{"formula": "Y2CS", "sg": "R3m", "xc": "PET-OMat-S+D3(BJ) (machine-learned potential)", "elastic constant C44 [GPa]": 52.34, "Poisson's ratio (Hill average)": 0.247, "longitudinal speed of sound in a polycrystal [km/s]": 6.258, "transverse speed of sound in a polycrystal [km/s]": 3.626, "elastic Debye temperature [K]": 452.1}
{"formula": "PdPtNi6", "sg": "P-3m1", "case": "superlattice period 2 + 2", "xc": "DFT-PBEsol", "density of states within about 0.4 eV of the Fermi level [states/eV per atom]": 1.668, "spin polarisation near the Fermi level [%]": -58.05, "largest spin moment on one atom [μB]": 0.654}
{"formula": "ZrCu", "sg": "Cmmm", "xc": "BEEF-vdW", "remark": "doubtful: it relaxed to a cell whose proportions differ from the given one's by over 8%", "density of states within about 0.4 eV of the Fermi level [states/eV per atom]": 1.150}
{"formula": "Pd4Si", "sg": "Cmmm", "xc": "PET-OMat-S (machine-learned potential)", "shear modulus (Hill average) [GPa]": 46.31, "Young's modulus (Hill average) [GPa]": 126.1, "Poisson's ratio (Hill average)": 0.362, "longitudinal speed of sound in a polycrystal [km/s]": 4.698, "transverse speed of sound in a polycrystal [km/s]": 2.186, "elastic Debye temperature [K]": 293.6, "expt.": "Pd4Si (amorphous): shear modulus = 35.5 GPa (293 K), Young's modulus = 88 GPa, Poisson's ratio = 0.416 (293 K)"}
{"formula": "TlRbLi2TeSe", "sg": "Pm", "case": "superlattice period 2 + 2", "xc": "MACE-MPA-0 (machine-learned potential)", "bulk modulus [GPa]": 18}
{"formula": "Mn3Co", "sg": "Pmmn", "xc": "DFT (LDA)", "density of states within about 0.4 eV of the Fermi level [states/eV per atom]": 1.164}
{"formula": "CaMgSbH", "sg": "P-6m2", "xc": "GLLB-SC", "computed band gap [eV]": 2.4}
{"formula": "HfZrCN", "sg": "P-6m2", "case": "superlattice period 2 + 2", "xc": "PET-OMat-S (machine-learned potential)", "bulk modulus [GPa]": 223}
{"formula": "Mn2Co2SiGe", "sg": "P-3m1", "case": "2 + 2 superlattice", "xc": "DFT-PBEsol", "shear modulus (Hill average) [GPa]": 79.56, "Young's modulus (Hill average) [GPa]": 210.9, "Poisson's ratio (Hill average)": 0.325, "longitudinal speed of sound in a polycrystal [km/s]": 6.180, "transverse speed of sound in a polycrystal [km/s]": 3.144, "elastic Debye temperature [K]": 467.5}
{"formula": "ReMoB2", "sg": "I-4m2", "case": "1 + 1 superlattice", "xc": "rSCAN", "density of states within about 0.4 eV of the Fermi level [states/eV per atom]": 0.427}
{"formula": "BaCaPt4Bi2Sb2", "sg": "P21/m", "case": "superlattice period 2 + 2", "xc": "DFT (LDA)", "remark": "doubtful: it includes the strain energy of another functional's geometry", "formation energy [eV/atom]": -0.6}
{"formula": "Cd2SiGeN4", "sg": "I-4", "case": "1 + 1 superlattice", "xc": "DFT-PBEsol", "mean electron effective mass [m_e]": 0.21}
{"formula": "Ti3Sn", "sg": "Pm-3m", "xc": "DFT-r2SCAN", "volume [Å³/atom]": 18}
{"formula": "Sr3Ca3Zn2", "sg": "Pmma", "case": "superlattice period 2 + 2", "xc": "DFT-PBEsol", "volume [Å³/atom]": 36}
{"formula": "RuNiAu2", "sg": "P4mm", "xc": "DFT-PBEsol", "computed band gap [eV]": 0.0}
{"formula": "V6MoFe", "sg": "Pm-3", "xc": "MACE-MPA-0 (machine-learned potential)", "shear modulus (Hill average) [GPa]": 50.88, "Young's modulus (Hill average) [GPa]": 137.5, "elastic constant C11 [GPa]": 244.4, "elastic constant C12 [GPa]": 108.8, "elastic constant C44 [GPa]": 41.93, "Poisson's ratio (Hill average)": 0.351}